{"compound": "dehydrated surface of amorphous SiO2 bearing strained, exposed Si centers and 1.4 free OH groups per square nanometer", "system": "reaction O-H* + SiHCl3 → O-SiHCl2* + HCl, 1.45 nm² supercell", "method": "r2SCAN+rVV10", "remark": "one patch of a glass that a learned potential made; the slab has a lower form", "dTS(H–Cl) of the bond formed in the reaction [Å]": 1.83, "dTS(Si–O) of the bond formed in the reaction [Å]": 1.78, "O–H separation at the saddle point for the bond that breaks [Å]": 1.04, "Si–Cl separation at the saddle point for the bond that breaks [Å]": 2.44, "lower limit of the transition-state imaginary frequency [cm-1]": 126}
{"compound": "intermetallic Cu3Al", "space_group": "#59", "system": "vacancy-mediated Al self-diffusion jump, initial and final sites 3.63 Å apart, fractional Δr = (-0.5, -0.5, -0.33), lattice parameter a smaller than b", "method": "PBEsol + a wind-force scattering model", "remark": "the same calculation in r2SCAN missed its lab check", "wind effective charge–resistivity product K for current along the hop direction (negative if the atom is pushed with the electrons) [micro-ohm cm]": -71}
{"compound": "β-ZrF4(-111)", "system": "reaction Zr* + 4 F* + 3 HBr(g) → Zr vacancy + ZrFBr3(g) + 3 HF(g) at a top Zr atom (originally bonded to 6 F), 1.80 nm² cell", "method": "ωB97M-V//r2SCAN+rVV10", "remark": "r2SCAN+rVV10 missed its lab check on which materials etch", "overall ΔE per removed atom [eV]": 3.38}
{"compound": "gas-phase reaction Ta(NtBu)(OiPr)3 → Ta(NtBu)H(OiPr)2 + Me2CO", "method": "PBE0-D3(BJ)", "remark": "not checked against measurements; the saddle lies below the separated products", "single-step enthalpy barrier at 298 K [kJ mol⁻¹]": 191.2, "single-step entropy of activation, ΔS‡, at 298 K and 1 bar [J/(mol K)]": 8}
{"compound": "gaseous RuO(OH)⁻", "system": "singlet, anion of: hydroxooxoruthenium", "method": "r2SCAN-D4//ωB97X-D3(BJ)", "remark": "a ground state's spin is unsure", "electronic energy of the quintet relative to the singlet [eV]": 0.03, "singlet–triplet splitting ΔEST (triplet minus singlet, no ZPE) [eV]": -0.08}
{"compound": "P at the Σ9 symmetric tilt GB in fcc Ir with boundary plane (221) and tilt axis [1-10]", "system": "interstitial dopant, areal concentration 4.51×10¹⁸ m⁻²", "method": "r2SCAN + Landauer transport", "remark": "this method missed its lab check on pure metals' clean boundaries; may not be converged", "solute-induced increase in specific grain boundary resistance [fΩ m²]": 0.061, "specific resistance (resistance × area) [fΩ m²]": 0.695, "average probability of electron reflection [%]": 57.6, "Landauer conductance per unit cross-sectional area [×10¹⁵ S/m²]": 0.8287}
{"compound": "HfO2 (hafnium oxide)", "space_group": "#29", "system": "Zr_i, in the most stable geometry along its diffusion pathway", "method": "GGA-PBEsol", "remark": "depends on the cell's size; a rival form or path lies close; not checked against measurements", "trace of the relaxation volume tensor for q = +4, EF at the VBM [Å3]": 24.1, "ΔV_rel (q = +4, EF = EC) [Å3]": 31.4}
{"compound": "gaseous bis(acetylacetonato)palladium (Pd(acac)2)", "system": "Pd atom (bonded to 4 O), free molecule", "method": "HSE06 ΔSCF on r2SCAN+rVV10 geometries", "remark": "its lab check passed, but lacked some of these elements; its calibration, in a metal, may not carry over; less sure for a transition metal in a compound", "Pd 3d5/2 binding energy (referenced to the vacuum level, calibrated to one measured line) [eV]": 343.75}
{"compound": "an isolated pair of neutral Mn and Mo atoms", "system": "lowest electronic state found, spin-unrestricted", "method": "scalar-relativistic r2SCAN", "twice the total spin projection (2S_z) at 0.25 Å": 1, "twice the total spin projection (2S_z) at 0.3 Å": 1, "twice the total spin projection (2S_z) at 0.35 Å": 1, "twice the total spin projection (2S_z) at 0.4 Å": 1, "twice the total spin projection (2S_z) at 0.45 Å": 1, "twice the total spin projection (2S_z) at 0.5 Å": 1}
{"compound": "atomic Cl on the Si-terminated tetragonal MoSi2(112) surface", "system": "Cl at 1.2 at./nm², strongest binding site", "method": "rev-vdW-DF2", "largest shift in a host atom's position [Å]": 0.12, "host strain energy E_strain [eV]": 0.06}
{"compound": "wurtzite Al0.75Sc0.25N with Be on 12.5% of the cation sites and compensating vacancies on 4.17% of the N sites", "system": "stress-free, one quasi-random Al30Sc12Be6N46 cell", "method": "r2SCAN+rVV10", "remark": "this method missed its lab check; functionals disagree widely", "kt^2 [%]": 11.5}
{"compound": "a-InGaZnO4 (cooling rate 3 K/ps)", "system": "O atom (bonded to 1 In and 2 Zn; 3.64 Å from the defect) at an O vacancy holding one H (charge +1; as H on metal; the missing O was bonded to 1 In and 2 Ga; nearest metals Ga at 1.5 Å, Ga at 2.0 Å, In at 2.5 Å, In at 3.2 Å and Ga at 3.6 Å)", "method": "r²SCAN", "remark": "such values missed their lab check; a learned potential made the glass; includes a lasting rearrangement of the glass; the sign means little, as η is near 1", "nuclear quadrupole coupling constant C_Q of ¹⁷O [MHz]": 1.91, "η (EFG)": 0.95}
{"compound": "Al in place of one Ni atom in the top plane of the ferromagnetic Ni(111) surface", "method": "rev-vdW-DF2", "h_Al above the clean-surface top atomic plane [Å]": 0.14, "Al displacement from the ideal lattice site [Å]": 0.14, "distance from the aluminum atom to its nearest nickel neighbor [Å]": 2.48, "atoms-in-molecules (AIM) charge of aluminum [e]": 1.57, "change in the slab's magnetic moment [μB]": -2.1, "largest shift in a host atom's position [Å]": 0.01}
{"compound": "wurtzite ZnO", "space_group": "P63mc", "system": "vacancy of O next to interstitial H, net spin 1 μB at charge +2 and 0 μB at charge +1, in a metastable form at charge +1", "method": "r²SCAN", "remark": "one charge is never the lowest (negative U); the pair isn't bound at some charges; one charge would lose its carrier to a band; such energies were too low in their lab check", "vertical emission energy for radiative capture of an electron by the defect in charge state +2 [eV]": 0.33, "vertical photoionization energy for hole emission from charge state +2 [eV]": 0.92}
{"compound": "amorphous In-Ga-Zn-O (In:Ga:Zn = 2:1:1)", "system": "In atom (bonded to 5 O and 1 H; to 6 O without the defect; 2.07 Å from the defect) at an O vacancy holding one H (charge +1; as H on metal; the missing O was bonded to 2 In and 1 Ga; nearest metals In at 2.1 Å, In at 2.1 Å, Ga at 2.8 Å, Zn at 3.7 Å and Ga at 3.9 Å)", "method": "r²SCAN", "remark": "not checked against measurements; a learned potential made the glass; includes a lasting rearrangement of the glass; without the cell's charged background, about 0.2 eV higher per unit of positive charge; with the core hole its sign may differ", "initial-state contribution to the In 1s binding energy shift from the average over In atoms in the defect-free film [eV]": 0.53, "initial-state In 1s core-level binding energy shift relative to the same atom in the defect-free structure [eV]": 0.43}
{"compound": "amorphous SiOCN with 11 at.% H (Si40O40N18C10H14 model)", "system": "reaction Si-N + H2O → Si-OH + H-N of one molecule with one Si-N bond, one reaction site chosen for a low transition state: 1.73 Å bond, attacked Si with 2 O, 1 N and 1 C nearest neighbors, leaving N 3-fold coordinated by Si at 107° and 135° to the bond", "method": "transition-state theory on r2SCAN+rVV10", "remark": "not checked against measurements; the glass is a bond-switching model; rough, as the saddle's unstable mode wasn't resolved; the attacked bond doesn't fully break; no tunnelling or back reaction", "log₁₀ A (pre-exponential factor A in s⁻¹, with zero-point correction, 25 °C)": 11.0, "log10 of the rate constant in s⁻¹ from the pre-reaction complex at 400 °C": 4.0, "log10 of the rate in s⁻¹, normalized per bond, at the equilibrium gas loading for 1 bar and 400 °C": 0.6, "log₁₀ A (pre-exponential factor A in s⁻¹, with zero-point correction, 400 °C)": 11.1, "log10 of the rate constant in s⁻¹ from the pre-reaction complex at 900 °C": 7.0, "log10 of the rate in s⁻¹, normalized per bond, at the equilibrium gas loading for 1 bar and 900 °C": 2.4}
{"compound": "gas-phase reaction YCp2Ph → YCp2 + Ph", "method": "CCSD(T)//PBE0-D3(BJ)", "remark": "not checked against measurements; the program warned about an electronic state", "bond dissociation enthalpy, ΔH_298 [kJ mol⁻¹]": 349.6}
{"compound": "non-crystalline Ga-Zn oxide of metal composition Ga:Zn = 1:5", "system": "Zn atom (bonded to 3 O; 3.33 Å from the defect) at an O vacancy holding one H (charge +1; as H on metal; the missing O was bonded to 4 Zn; nearest metals Zn at 1.7 Å, Zn at 2.1 Å, Zn at 2.7 Å, Zn at 2.7 Å and Ga at 3.2 Å)", "method": "HSE06 on r2SCAN geometries", "remark": "such values missed their lab check; a learned potential made the glass", "⁶⁷Zn quadrupole coupling C_Q (eQV_zz/h) [MHz]": 43.8}
{"compound": "charge-compensated Sc-doped tetragonal Hf0.5Zr0.5O2 (P42/nmc) with Sc on 6.25% of cation sites and vacancies on 1.56% of O sites", "system": "on a (001) polar-phase template at -3% epitaxial strain, in its own energetically favored orientation, one Hf15Zr15Sc2O63 quasirandom configuration", "method": "r2SCAN+rVV10", "ECN of Sc": 6.4, "mean bond length around Sc [Å]": 2.135, "ECN of Hf": 6.6, "mean bond length around Hf [Å]": 2.121, "ECN of Zr": 6.8, "mean bond length around Zr [Å]": 2.143}
{"compound": "non-crystalline In-Zn oxide of metal composition In:Zn = 1:5", "system": "Zn atom (neighbours O at 1.87, 1.94, 1.94 and 2.08 Å; nearest metal Zn at 2.68 Å), pristine, quenched model 1", "method": "r²SCAN", "remark": "not checked against measurements; a learned potential made the glass", "initial-state contribution to the Zn 1s binding energy shift from the average over Zn atoms in the defect-free film [eV]": -0.13}
{"compound": "Ru", "space_group": "P63/mmc", "system": "(10-15) surface, outer planes as cut: Ru/Ru/Ru/Ru at depths of 0.0/0.7/0.8/1.5 Å", "method": "RPBE//rev-vdW-DF2", "remark": "not checked against measurements", "surface energy γ [J m⁻²]": 2.71}
{"compound": "the gas-phase ion-pair formation e⁻ + iPrCpH → C5H5⁻ (SMILES [C]1=CC=CC1) + iPr⁺ + e⁻", "system": "parent molecule: 1-isopropylcyclopentadiene", "method": "CCSD(T)//ωB97X-D3(BJ)", "remark": "not checked against measurements", "thermochemical threshold Eth(0 K) [eV]": 10.66}
{"compound": "gaseous MoHCl3", "method": "ωB97M-V//PBE0-D3(BJ)", "EBS(MS = 0) − E(S = 1) [kJ mol⁻¹]": 35.6}
{"compound": "amorphous In-Ga-Zn oxide (In:Ga:Zn = 1:2:1)", "system": "In atom (neighbours O at 2.07, 2.08, 2.28 and 2.40 Å; H at 1.81 Å; nearest metal Ga at 3.05 Å; 1.81 Å from the defect) at an O vacancy holding one H (charge +1; as H on metal; the missing O was bonded to 3 In and 1 Ga; nearest metals In at 1.9 Å, In at 2.5 Å, In at 2.6 Å, Ga at 2.7 Å and Zn at 3.0 Å)", "method": "r2SCAN ΔSCF", "remark": "not checked against measurements; a learned potential made the glass; includes a lasting rearrangement of the glass; without the cell's charged background, about 0.2 eV higher per unit of positive charge", "EB(In 3d) − ⟨EB(In 3d, defect-free film)⟩ [eV]": 0.24}
{"compound": "GaAl7N8", "space_group": "Cm", "system": "interstitial Zn, an ordered alloy", "method": "HSE", "remark": "a charge may not be stable; a lower state may be missing; this method missed its lab check", "lowest thermodynamically stable charge state [e]": -2}
{"compound": "amorphous In-Ga-Zn oxide (In:Ga:Zn = 2:3:1)", "system": "In atom (neighbours O at 2.08, 2.11, 2.12, 2.13 and 2.20 Å; nearest metal Zn at 3.06 Å; 3.22 Å from the defect) at an O vacancy (charge +1; the missing O was bonded to 1 In and 2 Ga; nearest metals Ga at 1.9 Å, In at 2.6 Å, Ga at 2.8 Å, In at 3.2 Å and Ga at 3.5 Å)", "method": "HSE06 on r2SCAN geometries", "remark": "not checked against measurements; a learned potential made the glass; it may ionize in a larger cell; this method's Ga and In couplings were 30 to 70% too small in two measured radicals; the isotropic part lacks core polarization; this form is never the stable one in HSE06", "¹¹⁵In isotropic hyperfine coupling constant [MHz]": 131, "principal ¹¹⁵In hyperfine coupling constant of least magnitude [MHz]": 130, "principal hyperfine parameter Aii of ¹¹⁵In (second largest in magnitude) [MHz]": 130, "largest-magnitude eigenvalue of the In-115 hyperfine matrix [MHz]": 131}
{"compound": "gaseous W(NtBu)(NMe2)", "system": "name: (tert-butylimido)(dimethylamido)tungsten", "method": "ωB97M-V without VV10//ωB97X-D3(BJ)", "remark": "not checked against measurements; a ground state's spin is unsure", "orientationally averaged static electronic polarizability [Å3]": 22.0}
{"compound": "YF3(010) surface", "system": "reaction YCl3* → Y vacancy + YCl3(g) at a top Y atom (originally bonded to 8 F), 1.66 nm² surface cell", "method": "HSE06-D3(BJ)//r2SCAN+rVV10", "remark": "not checked against measurements", "desorption energy of the volatile etch product [eV]": 5.89}
{"compound": "rhombohedral antimony telluride", "space_group": "#166", "system": "Zn_Sb", "method": "HSE", "remark": "this method missed its lab check", "highest thermodynamically stable charge state [e]": 0.00, "lowest thermodynamically stable charge state [e]": -1}
{"compound": "substitutional La on the Hf site with a paired O vacancy at the 180° domain boundary on the (100) plane in polar Pca2₁ Hf0.5Zr0.5O2", "system": "with the tetragonal pattern reversed and the polar layers in register, cations ordered in planes that alternate along c, charge +1, defect at (0, 0, 0) and (0.25, -0.25, 0.25) of the non-polar parent's cell, 3-fold O site, one defect per 51 Å² of wall, wall moving with oxygen crossing the cation plane", "method": "r2SCAN+rVV10", "remark": "not checked against measurements", "barrier to domain-wall motion in the defect-free reference, same wall area [eV]": 0.112}
{"compound": "hawleyite (cadmium sulfide)", "system": "As_Cd, Δμi = 0 for all elements, relative to the elemental phases", "method": "r2SCAN with HSE06 band edges", "remark": "not checked against measurements", "formation energy for EF in the middle of the band gap [eV]": 2.34, "thermodynamically stable charge state at EF = E_VBM + Eg/2 [e]": 1}
{"compound": "Mo-site-doped 2H-MoSe2 (P63/mmc) with an atomic ratio V/(Mo + V) of 3.12% (5.0×10²⁰ cm⁻³)", "system": "bulk layered material, ordered neutral dopants, lattice constants fixed at pristine r2SCAN+rVV10 values, SOC neglected", "method": "r2SCAN on r2SCAN+rVV10 geometries", "remark": "the same calculation in HSE06 missed its lab check", "m_opt (pristine host, rigid-band model, equal hole density) [m₀]": 0.997, "bare plasma frequency ωp of the pristine host under rigid-band p-type doping to the same carrier density [eV]": 0.835}